Calculated properties

We ran DFT-PBEsol on I/Ir(111) at 0.25 ML coverage (remark: the added element's arrangement is assumed) and found that its work function is 4.06 eV.